At the PBEsol level, ordered Zr₀.₂₅Ti₀.₇₅V₂ (P3m1) shows a D(E) averaged from about 0.4 eV below to about 0.4 eV above E_F of 1.698 states/eV per atom. At the HSE06 level, the (001) surface of Tl2RuCl2Br4 (C2/m) (17.5 Å film) shows a largest on-site spin moment of 1.628 μB. According to PBEsol, a neutral Rh antisite on the Hf site (Rh(Hf)) in ZnRh₂Hf (Fm3̄m) (supercell size: 32 atoms) has a D(E) averaged from about 0.4 eV below to about 0.4 eV above E_F of 0.385 states/eV per atom. At the HSE06+D3(BJ) level, a neutral vacant S site (Va(S)) (site 1 of 4) in SnMo₂WS₈ (P6̄m2) (supercell size: 48 atoms) shows a theoretical largest eigenvalue gap in the neighborhood of the Fermi level of 0.530 eV and a theoretical E_gap (HOMO-LUMO) of 0.530 eV. According to PBEsol, VPd6CuAu (Cm) has a net spin moment of 0.06 μ_B/atom. At the PBEsol+DMFT level, Zn substituting for Al (13-fold site) in Mn3Al9Si (P63/mmc) (1 in 18) shows a maximum PM-phase persistent d-shell moment of 0.977 μB and a max. d-shell μ_inst of 2.118 μB. At the r2SCAN level, a Ga₂CuSc₂(010) slab (C2/m) (4.1 Å thick film) shows a mean nearest-neighbor separation of 2.558 Å, a slab thickness between the outermost nuclei of 2.484 Å and a smallest interatomic separation of 2.427 Å. According to HISS, a CuIrO₄(110) slab (I4₁md) (6.6 Å thick film) (remark: doubtful) has an electron affinity of 7.43 eV. At the PBEsol level, ordered TiCrAl₃.₅Ga₂.₅ (I4̄2m) shows an E_form of -0.28 eV per atom. At the PBEsol level, a Nb₄TaSi₃(101) slab (I4/mcm) (9.0 Å thick film) shows a D(E) averaged from about 0.2 eV below to about 0.2 eV above E_F of 0.633 states/eV per atom. According to PBEsol, ordered Zn₀.₅Hg₀.₅Ba₂CuO₄ (I4/mmm) has an E_form of -1.80 eV per atom. According to r2SCAN, the (001) surface of Ag2S (P212121) (7.1 Å film) has an IP of 5.30 eV. According to HSE06, a Ni₈Co₄Fe(100) slab (C2/m) (7.8 Å thick film) has a work function Φ of 4.25 eV. According to r2SCAN, substitutional Zn on the Mg site (Zn(Mg)) in Rh₃Mg₃Ge (R3̄m) (substitution level 1/12) has a D(E) averaged from about 0.4 eV below to about 0.4 eV above E_F of 0.203 states/eV per atom. According to mTASK, substitutional Mo on the Ni site (Mo(Ni)) in 2H-barium nickel trioxide (Mo doping level: 25%) has a total spin magnetic moment of the cell of 1.996 μB and a largest on-site spin moment of 1.595 μB. According to PBEsol, substitutional Ti on the Al site (Ti(Al)) (next to 1 N) in Al₆C₃N₂ (R3̄m) (substitution level 1/24) (remark: doubtful) has a total spin magnetic moment of the cell of 0.143 μB and a largest on-site spin moment of 0.081 μB. According to HSE06, Sb substituting for Hf in HfNi2Si2 (I4/mmm) (1 in 5) has an energy of substitution of 4.50 eV. At the EAM (force field) level, PdPtCo₂ (P4/mmm) shows a lowest zone-centre optic mode frequency (negative when imaginary) of 57.71 1/cm. At the HSE06 level, an inverse Heusler CoFe₂Ge(110) slab (4.0 Å thick film) (remark: doubtful: it includes the strain energy of another functional's geometry) shows an E_surf of 1.25 J/m2. At the r2SCAN level, Al₁₂AuPtSr₂ (I4/mmm) shows a D(E) averaged from about 0.4 eV below to about 0.4 eV above E_F of 0.232 states/eV per atom and an alloy formation enthalpy from the P4/mmm parent compounds SrPtAl₆ and SrAuAl₆ of -7.604 meV atom⁻¹. At the r2SCAN+D3(BJ)-ATM level, the (11-20) surface of Ti2Se3 (R-3c) (12.5 Å film) shows an E_surf of 0.90 J/m2. According to SCAN+rVV10, In₃Al₂LiS₄Se₄ (P4̄) has a CBM effective mass of 0.24 m0. At the r2SCAN level, Al₃CuCoRhHf₃ (P6̄) shows an a of 7.098 Å and a unit-cell parameter c of 3.300 Å. At the HSE06+D3(BJ) level, a sheet of Sb4S3Te3 (P2/m) (2 layers) (remark: doubtful: the cells may differ in a second way, such as a distortion that only some of them made, so their differences needn't come from the stated change) shows an electron affinity of 4.75 eV. According to HSE06, covellite CuS (P63/mmc) has a D(E) averaged from about 0.4 eV below to about 0.4 eV above E_F of 0.234 states/eV per atom. According to PBEsol, a Zr₂O(001) slab (P4₂/mnm) (8.1 Å thick film) has a D(E) averaged from about 0.2 eV below to about 0.2 eV above E_F of 0.861 states/eV per atom. At the r2SCAN+D3(BJ) level, a neutral S self-interstitial (Sᵢ) in ordered Hf₀.₇₅Ti₀.₂₅S₀.₅Se₁.₅ (P3m1) (supercell size: 48 atoms, reference: pure elements) shows a formation energy E_f of 2.74 eV. At the HSE06 level, a Cu₈Ag(101̄1) slab (R3̄) (7.6 Å thick film) shows a work function Φ of 4.21 eV. According to r2SCAN, FePtCo2Mn8 (Pm) (remark: doubtful) has an E_form of -0.01 eV per atom. At the r2SCAN level, MgY2F8 (C2/m) shows a volume of 12.9 Å^3/atom. At the HSE06 level, the (100) surface of MgTiIrPt (I-4m2) (8.3 Å film) shows a D(E) averaged from about 0.2 eV below to about 0.2 eV above E_F of 0.573 states/eV per atom. At the r2SCAN level, La₆C₂BiSb (Fm3̄m) shows an E_form of -0.70 eV per atom.